Computed values

Formula, Space group, Case, Theory, Remark, "ΔV_rel (q = -1, E_F = E_V) [Å^3]", "Relaxation volume for q = -1, E_F at the CBM [Å^3]", "Biaxial strain coefficient of the defect formation energy ((001) plane, tensile positive), lowest value over all orientations, charge state -1, Fermi energy at the valence-band edge [meV/%]", "Largest (most positive) strain derivative of the formation energy among defect orientations, (001) biaxial tension, charge state -1, Fermi level at the valence band maximum [meV/%]", "Strain derivative of the defect formation energy for uniaxial stress along [110] (tensile strain positive), charge state -1, E_F at the VBM, minimum over defect orientations [meV/%]", "Formation energy change per unit tensile strain under [110] uniaxial stress, highest value over orientations, q = -1, E_F at the valence band maximum [meV/%]"
cubic scandia, Ia-3, "F replacing O, in its lowest form at each charge", r2SCAN, not checked against measurements, 6.8, 5.5, -95, -78, -52, -11